With r2SCAN, we obtain for Ru (space group Fm-3m) (equitriaxial tensile stress state) (remark: run without spin, though a magnetic state lies lower at the highest stress) a negative pressure −P at an average linear strain of 0.8% of 7.47 GPa and a negative pressure −P at an average linear strain of 2% of 17.0 GPa.